formula, system, method, remark, ¹⁷O NMR quadrupolar coupling parameter C_Q [MHz], quadrupolar asymmetry
underdense amorphous InGaZnO4 of density 5.53 g/cm³, "O atom (bonded to 1 In and 2 Zn; 3.78 Å from the defect) at interstitial H (charge +1; as a hydroxyl; nearest metals Zn at 2.5 Å, Zn at 2.5 Å, In at 2.8 Å, Zn at 3.4 Å and In at 3.5 Å)", DFT-r2SCAN, such values missed their lab check; a learned potential made the glass, 4.82, 0.40